{"compound": "Ti3RuRh2 intermetallic", "space_group": "P4/mmm", "method": "r²SCAN", "unscreened free-electron (Drude) plasma energy [eV]": 4.70, "unscreened plasma energy (minimum over polarisation directions) [eV]": 3.44, "lowest-energy plasmon [eV]": 10.89, "solar absorptance of an opaque sample [%]": 44, "T_vis of a 10 nm film [%]": 22, "hyperbolic bandwidth [eV]": 0.00}